Simulation summary

r²SCAN+rVV10//rev-vdW-DF2 predicts that PF<sub>2</sub> adsorbate on Si-terminated RhSi(011) with the MnP structure (lattice axes b < a < c) (remark: the same calculation in rev-vdW-DF2 missed its lab check) has a formation energy (against HF(g), PH3(g) and H2(g)) of -1.96 eV.
r²SCAN ΔSCF gives the P<sub>Si</sub> defect in 4H-SiC (4H polytype, charge +1, on the Si site with 4 C at 1.88 to 1.89 Å, atom: C with 1 P at 1.82 Å and 3 Si at 1.92 to 1.93 Å, 1.8 Å from the defect) (remark: such values missed their lab check) a core-level C 1s binding-energy shift (relative to the same site in the perfect crystal) of 1.14 eV, a core-level C 1s binding-energy shift (relative to the mean over C's sites in the perfect crystal) of 1.11 eV, an initial-state part of the C 1s shift (relative to the same site in the perfect crystal) of 1.21 eV and a final-state (screening) part of the C 1s shift (relative to the same site in the perfect crystal) of -0.07 eV.
LAK on r²SCAN geometries predicts that an O atom (bonded to 2 In and 1 Ga; 3.94 Å from the defect) at an O vacancy (charge +2; the missing O was bonded to 3 In and 1 Zn; nearest metals Zn at 1.9 Å, In at 1.9 Å, In at 2.6 Å, In at 2.9 Å and In at 3.0 Å) in amorphous indium gallium zinc oxide with an atomic ratio of In:Ga:Zn = 3:1:2 (remark: such values missed their lab check; a learned potential made the glass) has a quadrupole coupling C_Q of ¹⁷O of 5.21 MHz.
r²SCAN+rVV10 predicts that the reaction HfCp(NMe2)3 → C11H22HfN3* + H* (by C-H scission; HfCp(NMe2)3 = (cyclopentadienyl)tris(dimethylamido)hafnium) at a full inhibitor layer of methanethiol (bound by MeSH → CH3S* + ½ H2; 6.1 per nm²) on bare Cu(111) slab (1.48 nm² periodic slab model) (remark: not checked against measurements; other bonds change too; the inhibitors move aside, over an unknown barrier) has a reaction energy (from the separated reactants to the adsorbed products) of 0.61 eV.